Calculated properties

amorphous InGaZnO4, O atom (bonded to 2 In, 1 Ga and 1 Zn; 2.90 Å from the defect) at an O vacancy (charge 0; the missing O was bonded to 2 In and 1 Ga; nearest metals Ga at 1.7 Å, In at 1.9 Å, In at 2.7 Å, In at 3.5 Å and In at 3.6 Å) by LAK on r2SCAN geometries (remark: such values missed their lab check; a learned potential made the glass) -> nuclear quadrupole coupling constant C_Q of ¹⁷O 2.78 MHz
non-crystalline In-Zn oxide of metal composition In:Zn = 1:1, O atom (bonded to 1 In and 3 Zn; 2.44 Å from the defect) at interstitial H (charge -1; as H on metal; nearest metals Zn at 1.7 Å, In at 1.8 Å, Zn at 2.7 Å, Zn at 2.8 Å and Zn at 2.8 Å) by DFT-r2SCAN (remark: such values missed their lab check; a learned potential made the glass; usually not the lowest form at this charge) -> nuclear quadrupole coupling constant C_Q of ¹⁷O -3.22 MHz, electric field gradient asymmetry parameter 0.69
amorphous phase of In-Ga-Zn-O with 2:1:1 cation stoichiometry, O atom (bonded to 1 In, 1 Ga and 2 Zn at 1.87 to 2.13 Å), sample 6, generated by quenching, no defect introduced by HSE06 on r2SCAN geometries (remark: such values missed their lab check; a learned potential made the glass) -> nuclear quadrupole coupling constant C_Q of ¹⁷O 2.70 MHz
non-crystalline Ga-Zn oxide of metal composition Ga:Zn = 2:1, O atom (bonded to 2 Ga and 1 Zn at 1.86 to 2.06 Å), sample 1, generated by quenching, no defect introduced by LAK on r2SCAN geometries (remark: such values missed their lab check; a learned potential made the glass) -> nuclear quadrupole coupling constant C_Q of ¹⁷O 4.80 MHz
amorphous In-Ga-Zn oxide (In:Ga:Zn = 1:1:2), O atom (bonded to 1 In and 3 Zn; 3.15 Å from the defect) at an O vacancy holding one H (charge +1; as H on metal; the missing O was bonded to 1 In, 1 Ga and 2 Zn; nearest metals Zn at 2.0 Å, Zn at 2.0 Å, In at 2.2 Å, Ga at 2.5 Å and Zn at 3.4 Å) by HSE06 on r2SCAN geometries (remark: such values missed their lab check; a learned potential made the glass) -> nuclear quadrupole coupling constant C_Q of ¹⁷O 4.22 MHz
amorphous phase of In-Ga-Zn-O with 1:2:1 cation stoichiometry, O atom (bonded to 2 In and 1 Ga; 3.76 Å from the defect) at an O vacancy holding one H (charge +1; as H on metal; the missing O was bonded to 1 In, 1 Ga and 1 Zn; nearest metals Ga at 1.8 Å, In at 2.1 Å, Zn at 2.5 Å, Ga at 2.8 Å and Zn at 3.4 Å) by LAK on r2SCAN geometries (remark: such values missed their lab check; a learned potential made the glass) -> nuclear quadrupole coupling constant C_Q of ¹⁷O 5.17 MHz
amorphous In-Ga oxide (In:Ga = 1:1), O atom (bonded to 1 In and 2 Ga; 2.90 Å from the defect) at an O vacancy (charge 0; the missing O was bonded to 1 In and 2 Ga; nearest metals Ga at 1.4 Å, Ga at 1.6 Å, In at 2.6 Å, In at 3.8 Å and In at 3.9 Å) by DFT-r2SCAN (remark: such values missed their lab check; a learned potential made the glass) -> nuclear quadrupole coupling constant C_Q of ¹⁷O 4.73 MHz, electric field gradient asymmetry parameter 0.55
amorphous phase of In-Ga-Zn-O with 4:2:3 cation stoichiometry, O atom (bonded to 3 In and 1 Zn; 2.64 Å from the defect) at interstitial H (charge -1; as H on metal; nearest metals In at 2.0 Å, In at 2.0 Å, In at 2.3 Å, Zn at 3.0 Å and Zn at 3.0 Å) by DFT-r2SCAN (remark: such values missed their lab check; a learned potential made the glass; usually not the lowest form at this charge; includes a lasting rearrangement of the glass) -> nuclear quadrupole coupling constant C_Q of ¹⁷O -3.05 MHz, electric field gradient asymmetry parameter 0.63
amorphous Ga2O3, O atom (bonded to 3 Ga; 2.68 Å from the defect) at an O vacancy (charge +2; the missing O was bonded to 3 Ga; nearest metals Ga at 2.4 Å, Ga at 2.5 Å, Ga at 2.6 Å, Ga at 3.5 Å and Ga at 3.5 Å) by HSE06 on r2SCAN geometries (remark: such values missed their lab check; a learned potential made the glass; includes a lasting rearrangement of the glass; the sign means little, as η is near 1) -> nuclear quadrupole coupling constant C_Q of ¹⁷O -5.79 MHz
amorphous In-Zn oxide (In:Zn = 1:2), O atom (bonded to 2 In and 2 Zn; 3.70 Å from the defect) at an O vacancy (charge 0; the missing O was bonded to 1 In and 3 Zn; nearest metals In at 1.9 Å, Zn at 2.0 Å, Zn at 2.5 Å, Zn at 2.6 Å and Zn at 3.3 Å) by LAK on r2SCAN geometries (remark: such values missed their lab check; a learned potential made the glass; the structure isn't a minimum in HSE06; includes a lasting rearrangement of the glass) -> nuclear quadrupole coupling constant C_Q of ¹⁷O 2.76 MHz
amorphous phase of In-Ga-Zn-O with 2:3:1 cation stoichiometry, O atom (bonded to 2 Ga and 1 Zn at 1.81 to 1.95 Å), sample 2, generated by quenching, no defect introduced by r2SCAN with semicore states (remark: such values missed their lab check; a learned potential made the glass) -> nuclear quadrupole coupling constant C_Q of ¹⁷O 4.21 MHz
amorphous In-Ga oxide (In:Ga = 2:1), O atom (neighbours In at 2.06 Å (which has 4 O), In at 2.06 Å (4 O), In at 2.39 Å (6 O); 3.32 Å from the defect) at interstitial H (charge -1; as H on metal; nearest metals Ga at 1.8 Å, In at 1.8 Å, In at 2.9 Å, Ga at 3.0 Å and Ga at 3.3 Å) by HSE06 on r2SCAN geometries (remark: such values missed their lab check; a learned potential made the glass; usually not the lowest form at this charge) -> nuclear quadrupole coupling constant C_Q of ¹⁷O 6.27 MHz, electric field gradient asymmetry parameter 0.70